[r2SCAN+rVV10] Ti at the CSL interface of Rh(111) with two graphene layers, most stable solute position, coverage one atom per 0.81 nm², 13:16 matching of surface cells, rotation 13.9°, graphene strain -1.6% and -1.6% (remark: an idealized interface, with no sites tried inside the graphene): nearest Rh neighbor distance of the Ti solute = 2.58 angstrom, QTAIM charge of the Ti solute = 1.57 e, local magnetic moment of the Ti solute from Hirshfeld analysis = 0.00 Bohr magnetons, site volume of the Ti solute from Voronoi tessellation = 13.2 Å3